{"formula": "FeLaO6Te", "sg": "P-31c, #163", "xc": "HSE06", "formation energy from the elements [eV atom⁻¹]": -2.04}
{"formula": "CdMgO4Pb", "sg": "Imma, #74", "xc": "r²SCAN+rVV10, averaged at 300 K", "mean hole effective mass m_h* [m₀]": 4.35}